DFT results

GGA-PBEsol predicts that the (10-10) face of Co-V compound CoV [No. 194] (film thickness 4.1 Å) has a ⟨d_NN⟩ of 2.244 angstrom, a height difference between the highest and lowest nuclei in the film of 2.688 angstrom and a shortest interatomic distance of 2.209 angstrom. r2SCAN meta-GGA predicts that the (0001) face of Fe-Ir compound Fe2Ir3 [No. 166] (film thickness 10.6 Å) has a ⟨d_NN⟩ of 2.580 angstrom, a height difference between the highest and lowest nuclei in the film of 8.354 angstrom and a shortest interatomic distance of 2.562 angstrom.